First-principles data

Within r2SCAN meta-GGA, a neutral Fe vacancy in Fe6Ga2Al (C2/m) is found to have a ΔM_tot per vacancy of -2.95 μB.
Cu2LuSi2(001) surface (I4/mmm) (slab: large) was studied in r2SCAN meta-GGA, where its r2SCAN-calculated hydrogen adsorption energy ΔE_H equals -0.419 eV.
Within r²SCANh, RuZn12Cd3Se16 (I-42m) is found to have a formation energy from the elements of -0.8 eV per atom.
In2CaSb2 (P6_3/mmc) was studied in r²SCAN+rVV10, where its shear modulus μ equals 25 GPa and its E equals 63 GPa.